wurtzite-structure ZnO containing 4.17 at.% sodium and 4.17 at.% scandium relative to total cations, zero pressure, one Zn$_{44}$Na$_2$Sc$_2$O$_{48}$ SQS, single-domain state by DFT-HSE06 (remark: the same calculation in r2SCAN+rVV10 missed its lab check) => d$_{33}$ 12.3 pm/V, d$_{31}$ -5.6 pm/V, d$_{15}$ -9.9 pm/V, d33,f piezo coefficient of a clamped thin film (c-axis direction) 6.42 pm/V